Simulation summary

Formula	Space group	Theory	Result
Sc2ZrAu4Zn2	Amm2	r2SCAN	states at Fermi level with spin-orbit coupling 0.58 per eV per atom
Ca5Pt4Au	P4/mmm	r2SCAN	states at Fermi level with spin-orbit coupling 0.21 per eV per atom
Sr2Ca3Bi4	P2_1/c	r2SCAN+rVV10	states at Fermi level with spin-orbit coupling 0.17 per eV per atom
Sc3IrPd2	Cmmm	r2SCAN	states at Fermi level with spin-orbit coupling 0.55 per eV per atom
Y2MgSn2	P4/mbm	r2SCAN	states at Fermi level with spin-orbit coupling 0.30 per eV per atom
NaMnSn2Cl8	P2/m	r2SCAN+U+rVV10	states at Fermi level with spin-orbit coupling 0.28 per eV per atom
Hf6MnIr5	Immm	r2SCAN	states at Fermi level with spin-orbit coupling 0.66 per eV per atom; cohesive energy with spin-orbit coupling 6.78 eV/atom
La4RhSn	C2/c	r2SCAN	states at Fermi level with spin-orbit coupling 0.80 per eV per atom